DFT results

At the LDA on PBEsol geometries level, randomly placed Ge atoms on Cu sites in Cu (space group Fm3̄m, no. 225) (2.9 per 100 lattice sites) shows a density of states at the Fermi level of 0.30 states/(eV atom).
At the DFT-PBEsol level, randomly placed Re atoms on Ti sites in TiSi₂ (space group Fddd, no. 70) (11.9 per 100 lattice sites, or 36% of the Ti sites) shows a density of states at the Fermi level of 0.35 states/(eV atom).
According to r2SCAN on PBEsol geometries, randomly placed W atoms on Al sites in RuAl (space group Pm-3m) (11.8 per 100 lattice sites, or 24% of the Al sites) has a density of states at the Fermi level of 0.29 states/(eV atom).
According to RPBE on rescaled r2SCAN geometries, a free-standing 1.91 nm thick (100) film of OsSi (space group Pm-3m) (13 atomic layers, both faces Si-terminated) (remark: functionals differ widely on its moments) has a density of states at the Fermi level of 0.410 states/(eV atom).
According to r2SCAN on PBEsol geometries, randomly placed Zn atoms on W sites in W (space group Im-3m) (12.0 per 100 lattice sites) has a density of states at the Fermi level of 0.46 states/(eV atom).